DFT results

crystal & case & theory & remark & Zn 1s XPS binding energy shift (initial-state approximation) referenced to the mean of all Zn sites in the defect-free film [eV] & initial-state Zn 1s core-level shift (CLS) from the same atom's binding energy in the pristine structure [eV] \\
\hline
non-crystalline In-Zn oxide of metal composition In:Zn = 1:5 & Zn atom (bonded to 4 O; to 3 O without the defect; 2.88 Å from the defect) at an O vacancy holding one H (charge -1; as H on metal; the missing O was bonded to 1 In and 3 Zn; nearest metals Zn at 1.7 Å, Zn at 1.9 Å, In at 2.1 Å, Zn at 2.6 Å and Zn at 2.9 Å) & DFT (r2SCAN) & not checked against measurements; a learned potential made the glass; it may ionize in a larger cell; metals trap two of the electrons, and in HSE06 such forms are almost never as stable as charge +1; without the cell's charged background, about 0.2 eV higher per unit of positive charge; with the core hole its sign may differ & -0.05 & -0.69 \\
non-crystalline Ga-Zn oxide of metal composition Ga:Zn = 1:1 & Zn atom (with a share of the trapped electrons; neighbours O at 1.93, 2.00 and 2.12 Å; nearest metal Ga at 2.56 Å; 1.77 Å from the defect) at an O vacancy (charge 0; the missing O was bonded to 1 Ga and 2 Zn; nearest metals Ga at 1.5 Å, Zn at 1.8 Å, Zn at 2.1 Å, Ga at 2.8 Å and Ga at 3.3 Å) & DFT (r2SCAN) & not checked against measurements; a learned potential made the glass; with the core hole its sign may differ & 0.72 & 0.69 \\
amorphous In-Zn oxide (In:Zn = 1:2) & Zn atom (neighbours O at 1.92, 1.94, 2.01 and 2.11 Å; nearest metal Zn at 2.67 Å; 2.46 Å from the defect) at an O vacancy (charge +2; the missing O was bonded to 5 Zn; nearest metals Zn at 2.0 Å, Zn at 2.1 Å, Zn at 2.1 Å, Zn at 2.5 Å and Zn at 2.5 Å) & DFT (r2SCAN) & not checked against measurements; a learned potential made the glass; includes a lasting rearrangement of the glass; without the cell's charged background, about 0.2 eV higher per unit of positive charge; with the core hole its sign may differ & -0.15 & -0.91 \\
non-crystalline Ga-Zn oxide of metal composition Ga:Zn = 1:5 & Zn atom (bonded to 4 O; 3.12 Å from the defect) at interstitial H (charge -1; as H on metal; nearest metals Zn at 1.6 Å, Ga at 2.6 Å, Zn at 2.7 Å, Zn at 3.0 Å and Ga at 3.0 Å) & DFT (r2SCAN) & not checked against measurements; a learned potential made the glass; usually not the lowest form at this charge; includes a lasting rearrangement of the glass; without the cell's charged background, about 0.2 eV higher per unit of positive charge; with the core hole its sign may differ & 0.21 & 0.06 \\
amorphous Ga-Zn oxide (Ga:Zn = 2:1) & Zn atom (bonded to 4 O; 3.42 Å from the defect) at an O vacancy (charge 0; the missing O was bonded to 3 Ga; nearest metals Ga at 1.6 Å, Ga at 1.7 Å, Zn at 3.4 Å, Zn at 3.4 Å and Ga at 3.5 Å) & DFT (r2SCAN) & not checked against measurements; a learned potential made the glass; includes a lasting rearrangement of the glass; with the core hole its sign may differ & -0.15 & 0.09 \\
amorphous In-Zn oxide (In:Zn = 2:1) & Zn atom (bonded to 4 O; 2.59 Å from the defect) at interstitial H (charge -1; as a hydroxyl; nearest metals Zn at 2.5 Å, Zn at 2.6 Å, Zn at 2.6 Å, In at 2.7 Å and In at 2.8 Å) & DFT (r2SCAN) & not checked against measurements; a learned potential made the glass; it may ionize in a larger cell; metals trap two of the electrons, and in HSE06 such forms are almost never as stable as charge +1; without the cell's charged background, about 0.2 eV higher per unit of positive charge; with the core hole its sign may differ & 0.44 & -0.17 \\